Within r2SCAN+D3(BJ), Ga2Te2ClBr [P1] (ordered, space group Cm) is found to have an average volume per atom of 32.0 A^3/atom.